Calculated properties

Zn2InN2F (I-4m2)
functional: the Wannier-Mott model (on r2SCAN's masses and permittivity)
Wannier-Mott exciton radius: 34.7 Å
Wannier–Mott exciton Rydberg energy Ry*: 0.035 eV

HgCl (I4/mmm)
functional: the Wannier-Mott model (on r2SCAN's masses and permittivity)
Wannier-Mott exciton radius: 2.7 Å
Wannier–Mott exciton Rydberg energy Ry*: 0.568 eV

HgZn3O4 (C2)
functional: the Wannier-Mott model (on r2SCAN's masses and permittivity)
Wannier-Mott exciton radius: 11.3 Å
Wannier–Mott exciton Rydberg energy Ry*: 0.132 eV

orthorhombic Li7Ag2As3 (#44)
functional: the Wannier-Mott model (on r2SCAN's masses and permittivity)
Wannier-Mott exciton radius: 78.4 Å
Wannier–Mott exciton Rydberg energy Ry*: 0.008 eV

tetragonal K2CaSnTe4 (#121)
functional: the Wannier-Mott model (on r2SCAN's masses and permittivity)
Wannier-Mott exciton radius: 11.7 Å
Wannier–Mott exciton Rydberg energy Ry*: 0.100 eV

tetragonal CuAlGeSiAs4 (#82)
functional: the Wannier-Mott model (on r2SCAN's masses and permittivity)
Wannier-Mott exciton radius: 106.1 Å
Wannier–Mott exciton Rydberg energy Ry*: 0.005 eV

cubic MgAl2Se4 (#227)
functional: the Wannier-Mott model (on r2SCAN's masses and permittivity)
Wannier-Mott exciton radius: 15.5 Å
Wannier–Mott exciton Rydberg energy Ry*: 0.077 eV

Dion–Jacobson layered perovskite CsSr2Nb3O10
functional: the Wannier-Mott model (on r2SCAN's masses and permittivity)
Wannier-Mott exciton radius: 6.3 Å
Wannier–Mott exciton Rydberg energy Ry*: 0.266 eV

tetragonal Zn2SnTe4 (#82)
functional: the Wannier-Mott model (on r2SCAN's masses and permittivity)
Wannier-Mott exciton radius: 59.7 Å
Wannier–Mott exciton Rydberg energy Ry*: 0.013 eV

chalcopyrite ZnGeN2
functional: the Wannier-Mott model (on r2SCAN's masses and permittivity)
Wannier-Mott exciton radius: 22.4 Å
Wannier–Mott exciton Rydberg energy Ry*: 0.057 eV

tetragonal Cu5WPS8 (#115)
functional: the Wannier-Mott model (on r2SCAN's masses and permittivity)
Wannier-Mott exciton radius: 5.8 Å
Wannier–Mott exciton Rydberg energy Ry*: 0.168 eV

orthorhombic HgZn2S3 (#36)
functional: the Wannier-Mott model (on r2SCAN's masses and permittivity)
Wannier-Mott exciton radius: 30.0 Å
Wannier–Mott exciton Rydberg energy Ry*: 0.038 eV

Cu2MgSiTe4 (I-42m)
functional: the Wannier-Mott model (on r2SCAN's masses and permittivity)
Wannier-Mott exciton radius: 49.0 Å
Wannier–Mott exciton Rydberg energy Ry*: 0.016 eV

orthorhombic CsYZnSe3 (#63)
functional: the Wannier-Mott model (on r2SCAN's masses and permittivity)
Wannier-Mott exciton radius: 9.8 Å
Wannier–Mott exciton Rydberg energy Ry*: 0.147 eV

orthorhombic KZnSb (#62)
functional: the Wannier-Mott model (on r2SCAN's masses and permittivity)
Wannier-Mott exciton radius: 49.7 Å
Wannier–Mott exciton Rydberg energy Ry*: 0.012 eV